First-principles data

CrB-type scandium monosilicide, at 7.5 GPa; r2SCAN-L; volume 16.9 Å³ per atom
Sc4Ti4SiGe3 [I4mm]; PET-OMat-S (machine-learned potential); volume 18.5 Å³ per atom
La3CuAl3Si2 [P-62m]; LAK; volume 22.7 Å³ per atom
InGaSb2 [R3m]; r2SCAN; volume 32.0 Å³ per atom